Crystal; Symmetry; Case; Theory; Remark; Segregation energy E_seg (negative if favourable) in locally hexagonal stacking, 0.9 Å from the fault centre on the anion-face side [eV]; Site energy at 1.6 Å from the fault center toward the cation face (cubic stacking) [eV]; Relative defect energy ΔE at a cubic (k) site 3.5 Å from the fault mid-plane towards the anion-polar face [eV]
SiC; #186; phosphorus substituting for silicon at a (0001) quadruple Shockley-type stacking fault, (4,4) in Zhdanov notation,, 4H structure, Zhdanov symbol written toward the silicon face, +1 charge state, energy zero at its cubic site in the bulk on the lower-energy side of the polar stacking fault; PBEsol on rescaled r2SCAN geometries (VASP); "not checked against measurements; uncertain by about 0.01 eV from the potential step across the fault"; 0.171; 0.122; 0.098